Computed values

Task: estimate the r2SCAN with semicore states result for an O atom (bonded to 1 In, 1 Ga and 2 Zn at 1.93 to 2.17 Å) in low-density amorphous InGaZnO$_{4}$ (4.75 g/cm³) (quenched structure 7, no defects) (remark: such values missed their lab check; a learned potential made the glass).
Answer: ¹⁷O C_Q 2.63 MHz